Computed values

[GGA-PBEsol] Co4InNi (P-6m2): lowest optical phonon at the zone centre (negative if imaginary) = 67.27 cm⁻¹
[SevenNet-0 (machine-learned potential)] BaLaFe2O5 (P4/mmm): lowest optical phonon at the zone centre (negative if imaginary) = -108.8 cm⁻¹
[PET-OMat-S (machine-learned potential)] SrNi2O3 (Cmmm): lowest optical phonon at the zone centre (negative if imaginary) = 100.4 cm⁻¹
[MACE-MPA-0 (machine-learned potential)] TiTaCo4Ag2 (P-4m2): lowest optical phonon at the zone centre (negative if imaginary) = 89.90 cm⁻¹
[GGA-PBEsol] Ag3Al5 (Cm): lowest optical phonon at the zone centre (negative if imaginary) = 75.51 cm⁻¹
[SevenNet-l3i5 (machine-learned potential)] MoNiB2 (Pnma) (remark: doubtful: it relaxed to a cell whose proportions differ from the given one's by over 8%): lowest optical phonon at the zone centre (negative if imaginary) = 77.89 cm⁻¹
[GGA-PBEsol] ordered MgSn0.5Si0.5N2 (I-4), under uniaxial strain of -1% in the [001] direction: lowest optical phonon at the zone centre (negative if imaginary) = 226.5 cm⁻¹, mean electronic relative permittivity = 5.217, long-wavelength refractive index (mean over directions) = 2.284, birefringence (extraordinary less ordinary index) = 0.093
[SevenNet-0 (machine-learned potential)] CaZrN2 (R-3m), on the lattice of SrZrN2: lowest optical phonon at the zone centre (negative if imaginary) = 45.97 cm⁻¹
[GGA-PBEsol] IrAgPtNiAl4 (Pmmm): lowest optical phonon at the zone centre (negative if imaginary) = -49.91 cm⁻¹
[PET-OMat-S (machine-learned potential)] Ga4AlP5 (I-4m2): lowest optical phonon at the zone centre (negative if imaginary) = 76.48 cm⁻¹
[MACE-MPA-0 (machine-learned potential)] WMnFeZn (F-43m): lowest optical phonon at the zone centre (negative if imaginary) = 150.1 cm⁻¹
[SevenNet-0 (machine-learned potential)] FeRhAl2 (P4/mmm): lowest optical phonon at the zone centre (negative if imaginary) = 140.9 cm⁻¹